{"formula": "Rh3Pb7", "sg": "Im-3m", "case": "(111) surface", "xc": "r2SCAN", "surface energy [J/m2]": 0.5}